Calculated properties

[LAK on r²SCAN geometries] non-crystalline Ga-Zn oxide of metal composition Ga:Zn = 1:2, O atom (bonded to 2 Ga and 1 Zn at 1.84 to 1.95 Å), defect-free, melt-quenched sample 7 (remark: such values missed their lab check; a learned potential made the glass): quadrupole coupling C_Q of ¹⁷O = 4.19 MHz
[DFT (r2SCAN)] one argon atom introduced into the amorphous Ti₃₅Si₂₂N₄₃ structure, in one cell, at the most stable site, with nearby atoms Ti 2.62, N 2.65, Si 2.72, N 2.75, N 2.77, Ti 2.99, Ti 3.00, N 3.01, Ti 3.10, Ti 3.26 Å away (remark: a most stable site has a host atom moved to another place, and a lower one may have been missed; a learned potential made the glass): vibrational frequency of Ar in the fixed host (lowest of three modes) = 110 cm⁻¹, vibrational frequency of Ar in the fixed host (middle of three modes) = 208 cm⁻¹, vibrational frequency of Ar in the fixed host (highest of three modes) = 256 cm⁻¹
[r²SCAN+rVV10] hydroxylated wz-ZnO(0001) (5.6 μ-OH nm⁻²), Sn atom (in C5H14NOSn; bonded to O, C and N, and to 2 O of the surface) of the adsorbed product of the step O-Sn(iPr)(NMe2)2* + H2O → O-Sn(iPr)(NMe2)(OH)* + HNMe2 (earlier: Sn(iPr)(NMe2)3 binds at O-H and loses NMe2 as HNMe2), coverage 0.92 × 10¹⁴ cm⁻² (remark: the slab has an unscreened polarization field; the product may have lower forms): bond length Sn-O = 2.08 Å, bond length Sn-C = 2.16 Å, bond length Sn-N = 2.30 Å, shortest bond length Sn-O (to the surface) = 1.94 Å, longest bond length Sn-O (to the surface) = 2.20 Å, height above the adsorbate-free surface's top heavy atom = 1.3 Å
[DFT-LDA] t-ZrO₂:Sc (P42/nmc) with 12.5% Sc on the cation sublattice and 3.12% charge-compensating V_O on the O sublattice, on a (001) polar-phase template at +2% epitaxial strain, in its own energetically favored orientation, one Zr₂₈Sc₄O₆₂ quasirandom configuration (remark: not checked against measurements; the tetragonal cell is distorted, and is tetragonal only on average): mean optical permittivity = 5.14
[DFT (r2SCAN)] MgO (Fm-3m), Ti on Mg's site next to a vacancy of Mg, in its lowest form at each charge (remark: the supercell may bias an open shell's anisotropy; not checked against measurements): slope of the formation energy with tensile biaxial strain in the (001) plane (charge -2, Fermi level at the valence band top, minimum over orientations) = -124 meV/%, slope of the formation energy with tensile biaxial strain in the (001) plane (charge -2, Fermi level at the valence band top, maximum over orientations) = -80 meV/%, slope of the formation energy with tensile strain under uniaxial stress along [110] (charge -2, Fermi level at the valence band top, minimum over orientations) = -59 meV/%, slope of the formation energy with tensile strain under uniaxial stress along [110] (charge -2, Fermi level at the valence band top, maximum over orientations) = -33 meV/%
[DFT (PBEsol)] perovskite CaTiO₃ with 2 K on the Ca site and 2 Nb on the Ti site in 8 formula units, single quasi-random supercell, zero stress (remark: not checked against measurements; the perovskite cell's tilts and polarity may come from its cation order): energy relative to 0.75 perovskite CaTiO3 + 0.25 perovskite KNbO3 = 105.8 meV per formula unit
[RPBE on r²SCAN geometries] Ta₂AlC (No. 194), interstitial Sn (Snᵢ) diffusion (remark: not checked against measurements): migration barrier (within the (001) plane) = 1.05 eV, upper bound on the migration barrier (in all three dimensions) = 10.20 eV, solution energy at the highest saddle (against bulk Sn) = 3.91 eV
[DFT (r2SCAN)] excess Mg atom in non-crystalline Pd₈₀Si₂₀, initially placed in the largest voids and relaxed, averaged over sites (remark: not checked against measurements; a learned potential made the glass; other atoms move most in some hops): solution energy at the easiest hop's saddle (against bulk Mg) = -0.04 eV
[HSE06 ΔSCF on r²SCAN+rVV10 geometries] hydroxyl-covered monoclinic ZrO₂(1̄11) with a bridging OH density of 4.5 × 10¹⁴ cm⁻², surface Zr atom (bonded to 6 O, and to O of the adsorbate; 1.2 Å below the adsorbate-free surface's top heavy atom) beside intact adsorbed benzaldehyde, coverage 0.75 × 10¹⁴ cm⁻² (remark: its lab check passed, but had no case like this; a bond of the surface opens; less sure for a transition metal in a compound): core-level Zr 3d5/2 binding-energy shift (relative to the substrate's own line) = 0.20 eV
[HSE06 on r²SCAN geometries] non-crystalline In-Ga oxide of metal composition In:Ga = 1:2, O atom (neighbours Ga at 1.78 Å (which has 4 O), In at 2.11 Å (5 O), In at 2.15 Å (6 O); 2.78 Å from the defect) at an O vacancy holding one H (charge +1; as H on metal; the missing O was bonded to 3 Ga; nearest metals Ga at 1.6 Å, Ga at 2.8 Å, Ga at 2.9 Å, In at 3.1 Å and Ga at 3.5 Å) (remark: such values missed their lab check; a learned potential made the glass): quadrupole coupling C_Q of ¹⁷O = 5.01 MHz, field-gradient asymmetry η = 0.74
[r²SCAN-D4//ωB97X-D3(BJ)] product complex of the gas-phase reaction Mo((CH3)3CN)2(N(CH3)2)2 + SiH3OH → Mo((CH3)3CN)2(N(CH3)2)(OSiH3) + HN(CH3)2, singlet; second reactant: a molecular model of a lone silanol, in its smallest model; surface modeled: silica (remark: not checked against measurements): enthalpy at 298 K relative to the separated reactants = -81.8 kJ/mol
[DFT (r2SCAN)] non-crystalline In–Ga–Zn oxide with [In]:[Ga]:[Zn] = 1:2:1, O atom (bonded to 1 In and 2 Ga; 2.73 Å from the defect) at interstitial H (charge -1; as a hydroxyl; nearest metals Ga at 2.4 Å, Zn at 2.6 Å, In at 3.0 Å, Ga at 3.1 Å and Ga at 3.5 Å) (remark: such values missed their lab check; a learned potential made the glass; it may ionize in a larger cell; metals trap two of the electrons, and in HSE06 such forms are almost never as stable as charge +1): quadrupole coupling C_Q of ¹⁷O = 5.60 MHz, field-gradient asymmetry η = 0.52
[DFT (PBEsol)] bare Al(111), band of the symmetric N-C stretch of CH3 bonded to N (one mode per cell) at the reacting site after the step SiMe3* → SiMe2* + Me* (earlier: SiMe3(NMe2) dissociates at its bond to NMe2), 1.1 nm² cell (remark: such values missed their lab check in r2SCAN+rVV10; the product may have lower forms): harmonic wavenumber = 902 cm-1
[RPBE//rev-vdW-DF2] Al(C2H5)2Cl adsorbed on Al/Cu-terminated θ-CuAl2(101) (remark: the same calculation in rev-vdW-DF2 missed its lab check): adsorption energy (negative if bound) = -0.39 eV, formation energy (against Al(s), CH4(g), HCl(g) and H2(g)) = 1.74 eV
[RPBE] copper (Cu) (No. 225), ordered alloy formed by replacing 1 out of every 16 Cu atoms with Ru, charge-neutral Cu₁₅Ru supercell (Im-3m) under uniaxial tensile stress along [110]: true tensile stress (at 1% tensile strain) = 1.17 GPa, true tensile stress (at 2.5% tensile strain) = 2.61 GPa, true tensile stress (at 5% tensile strain) = 4.06 GPa, true tensile stress (at 6.2% tensile strain) = 4.40 GPa, true tensile stress (at 7.5% tensile strain) = 4.45 GPa, true tensile stress (at 8.8% tensile strain) = 4.28 GPa
[DFT (r2SCAN)] Ru2Al3 (I4/mmm), Pd migration by the vacancy mechanism, starting from Pd on Al's site and a vacancy of Al, whose lowest pair has Pd moved to Ru's site (remark: this method missed its lab check; an upper bound): activation energy of diffusion at a fixed vacancy concentration = 0.86 eV
[r²SCAN on HSE06 geometries] 4H-silicon carbide, Ag-for-Si substitution, 4H polytype, charge 0, spin 3/2, on the hexagonal site of Si, about C3v symmetry, nucleus: Si with 4 C at 1.85 to 1.88 Å, 3.12 Å from the atom with the most spin, mean of 3 alike (remark: the isotropic part lacks core polarization): isotropic ²⁹Si hyperfine coupling a = 4.54 MHz, axial ²⁹Si hyperfine coupling b (A∥ = a + 2b) = -0.18 MHz
[r²SCAN+rVV10//rev-vdW-DF2] AlH3(N(CH3)3) adsorbed on Al-terminated Al3Ti(110) precovered with 10.0 Cl per nm², in-plane cell area 1.4 nm² (remark: the same calculation in rev-vdW-DF2 missed its lab check on clean surfaces; the surface itself rearranges; an adsorbed state may be short-lived; it may split as it lands; the layer has a lower arrangement that the search missed; may include a further rebuilding of the surface): adsorption energy (negative if bound) = -1.45 eV, change in adsorption energy from the clean surface (positive if weaker) = 0.23 eV
[transition-state theory on rev-vdW-DF2//r²SCAN+rVV10] H-passivated Si(111), reaction GeCl4(g) + H* → GeCl3* + HCl(g) (exchange with a surface group; the two bonds swap partners) at a surface Si atom, A = 1.15 nm² per surface cell (remark: not checked against measurements): log10 of the rate constant of crossing the barrier in s⁻¹ (from the adsorbed state, 800 °C) = 4.2
[DFT (r2SCAN)] F interstitial near the amorphous Al₂O₃/amorphous InGaZn₄O₇ interface, z = 3.7 Å into a-Al₂O₃ (z = 0 at interface 1), nearest bonded atoms 1 Al at q = +1 and 2 Al at q = -1 (remark: one site in one model; one charge is only metastable; the glass itself may hold the carrier; includes a wider rearrangement of the stack; involves a charge at which the stack's own anions bond to each other; the defect moves or rebonds away from this site; its depth differs with its charge; the same calculation in HSE06 missed its lab check): transition level above valence band of amorphous InGaZn4O7 (+1/-1) = -0.02 eV
[r²SCAN-D4/SMD//B3LYP-D4] NH₃-assisted hydrolysis of the Ge–Ge bond in the germanium cluster model GeH₂(OH)-GeH₃ in aqueous solution, explicit solvation by 3 further H2O, 1 mol dm⁻³ etchant, direct mechanism involving no adduct, as an alternative to the lowest route found (remark: this method missed its lab check; ωB97M-V's barriers for Ge and SiGe are far above those from measured etch rates): Gibbs energy barrier at 25 °C (largest rise from the reactants or any minimum reached first) = 102.2 kJ/mol
[rev-vdW-DF2] SiH₂Cl₂* → SiHCl₂* + H* on F-precovered, Si-terminated TaSi₂(101̄2) (15.7 F/nm²), in-plane cell area 1.53 nm² (remark: the layer has a lower arrangement that the search missed; the surface itself rearranges; counts from the reactant's rearranged layer; the search may have missed a lower arrangement of the layer; may include a further rebuilding of the surface): Si-H distance in the transition state (breaking bond) = 2.11 Å, magnitude of the transition state's imaginary frequency (rigid slab) = 660 cm-1, net Bader charge on the adsorbate in the transition state = -0.29 e, zero-point correction to the forward barrier = -0.05 eV
[r²SCAN molecular dynamics] Sb2Te3, recoiling Te atom, tetradymite structure, bonded to 3 Sb, 140-atom cell at 0 K, at r2SCAN+rVV10's lattice, kicked along [0.68 -1 0.32 0.05], 28° from pointing at a bonded neighbour, on a line that passes 1.2 Å from the Te atom 4.1 Å ahead, one trajectory after a recoil of 18.8 eV: potential energy over the perfect crystal's (at 80.44 fs) = 7.37 eV, potential energy over the perfect crystal's (at 116.43 fs) = 9.98 eV, potential energy over the perfect crystal's (at 180.17 fs) = 10.77 eV, potential energy over the perfect crystal's (at 262.5 fs) = 11.48 eV, potential energy over the perfect crystal's (at 397.5 fs) = 10.06 eV, potential energy over the perfect crystal's (at 592.5 fs) = 8.60 eV
[RPBE on r²SCAN geometries] Ni₂Al₃ (No. 164), vacancy-mediated Au diffusion, Al-site substitutional–vacancy pair, vacancy also on the Al site (remark: not checked against measurements; the host rearranges differently round the pair and the lone vacancy; in the lowest pair an atom of Ni has filled the Al vacancy and left its own site empty): solute-vacancy binding energy (positive if they attract) = 0.22 eV
[r²SCAN+rVV10] AlN(101̄0) with one F on each top Al and one H on each top N, after 3.2 N per nm² are each replaced by 3 F, reaction N(surface) + 3 HF(g) → 3 F(surface) + NH3(g), surface area of 0.93 nm² per cell (remark: not checked against measurements; a rebuilt layer, which a real surface needn't reach): mean reaction energy (from zero up to this coverage) = -3.26 eV, mean reaction energy (from 2.2 per nm² up to this coverage) = -3.59 eV
[DFT (r2SCAN)] non-crystalline In-Zn oxide of metal composition In:Zn = 2:1, O atom (bonded to 3 In and 1 Zn; 3.86 Å from the defect) at interstitial H (charge +1; as a hydroxyl; nearest metals Zn at 2.3 Å, In at 2.6 Å, In at 2.7 Å, In at 2.7 Å and In at 2.8 Å) (remark: not checked against measurements; a learned potential made the glass; the structure isn't a minimum in HSE06; without the cell's charged background, about 0.2 eV higher per unit of positive charge; with the core hole its sign may differ): initial-state O 1s binding-energy shift (relative to its element's mean in the defect-free film) = 0.37 eV, initial-state O 1s binding-energy shift (relative to the same atom without the defect) = 0.02 eV
[RPBE//r²SCAN+rVV10] ZnF₂ (110) surface, ligand transfer F* + SiCl3(CH3) → Cl* + SiFCl2(CH3), which hands Cl to a top Zn atom (originally bonded to 5 F), surface area of 1.65 nm² per cell (remark: not checked against measurements): adsorption energy before reaction (negative if bound) = 0.22 eV, reaction energy (from the separated reactants to the separated products) = -0.53 eV, reaction energy (from the separated reactants to the adsorbed products, before desorption) = 0.19 eV, desorption energy of the gaseous product = -0.72 eV
[DFT (r2SCAN)] rutile tin dioxide (No. 136), N-for-O substitution, total magnetic moment 1 μB for q = 0 and 0 μB for q = -1 (remark: such values missed their lab check): emission width at 0 K (hole capture at charge -1) = 0.49 eV
[r²SCAN ΔSCF on HSE06 geometries] a-HfO₂ on a-In₃GaZn₂O₈, O atom (bonded to 3 Hf at 2.00 to 2.22 Å; 2.8 Å from the defect's centre; 1.9 Å into the amorphous HfO2 from the interface) at an O vacancy (charge 0; 0.7 Å into the amorphous In3GaZn2O8 from the interface) in a stack (remark: atoms' shifts narrowly missed their lab check; one small model of the interface): core-level O 1s binding-energy shift (relative to the same atom without the defect) = -0.02 eV
[DFT (r2SCAN)] tantalum nitride (TaN) (No. 189), vacancy-mediated Mo diffusion, Ta sublattice, paired with V_Ta, rich limits at the elemental references or the onset of spontaneous vacancy formation, other compounds not considered (remark: this method missed its lab check; may not be converged with the cell's size; diffusion in real samples may be far faster): activation energy of diffusion with equilibrium vacancies (Ta-rich) = 6.73 eV, activation energy of diffusion with equilibrium vacancies (N-rich) = 4.03 eV
[LAK on r²SCAN geometries] non-crystalline Ga-Zn oxide of metal composition Ga:Zn = 5:1, Zn atom (bonded to 4 O; 2.52 Å from the defect) at interstitial H (charge -1; as a hydroxyl; nearest metals Ga at 2.5 Å, Zn at 2.5 Å, Ga at 2.6 Å, Ga at 2.7 Å and Ga at 2.9 Å) (remark: such values missed their lab check; a learned potential made the glass; metals trap two of the electrons): quadrupole coupling C_Q of ⁶⁷Zn = 19.4 MHz
[r²SCAN ΔSCF] amorphous HfO₂ sandwiched between Ti₃AlC(001) electrodes, Ti atom (bonded to 2 C at 2.08 to 2.09 Å, 1 O at 2.08 Å and 2 Al at 2.86 to 2.91 Å; bonded to the added O; 2.1 Å into the electrode from the electrode's other outer plane) at interstitial O (4.0 Å into the electrode from the electrode's outer plane) in a stack (remark: atoms' shifts narrowly missed their lab check; one small model of the interface; the stack's own moments are left out): core-level Ti 2p3/2 binding energy (from the Fermi level, calibrated to one measured line) = 454.51 eV, core-level Ti 2p binding-energy shift (relative to the mean line inside the electrode without the defect) = 0.28 eV